Computed values

With r2SCAN+rVV10, we obtain for the reaction O-Si(SiCl3)Cl2* + H2O2 → O-Si(SiCl3)Cl(OOH)* + HCl (co-reactant's ligand exchange; following O-H* + Si2Cl6 → O-Si(SiCl3)Cl2* + HCl; the grafted Si is bonded to one O of the surface; SiCl3 = trichlorosilyl) on (101) face of α-cristobalite (SiO2) bearing 4.9 single silanols (≡Si–OH) per square nanometre (computational cell spanning 1.63 nm^2) (remark: not checked against measurements) a reactant Ead (negative for exothermic adsorption) of -0.72 eV, a final-state energy with the by-product desorbed, referenced to the isolated reactants of -0.09 eV, a reaction energy at the best site found, after byproduct desorption and relative to the separated reactants of -0.28 eV, a pre-desorption reaction energy E_rxn (vs. separated reactants) of -0.51 eV and a gaseous product desorption energy of 0.42 eV.